Calculations on the recoil ejection of HfF from the surface of rearranged form of amorphous HfO2 with F, then modified (O replaced by 2 F: 1.7 per nm²) (kick along the outward normal to the group HfF as a whole, which has 1 Hf-O and 6 Hf-F bonds to the surface and whose Hf lies 1.76 Å below the highest atom, 1.19 nm² cell at 0 K, one trajectory after a recoil of 16.27 eV, the departing fragment being the kicked atoms with any ligands that hung on them, less any that have broken away) with r2SCAN molecular dynamics (remark: may be off, as the trajectory didn't conserve energy well; a learned potential made the glass) yield a sum of the atomic-sphere magnetic moments of the departing fragment at 143.41 fs of 0.00 μB, a sum of the atomic-sphere magnetic moments of the departing fragment at 166.9 fs of 0.00 μB and a sum of the atomic-sphere magnetic moments of the departing fragment at 193.82 fs of 0.00 μB.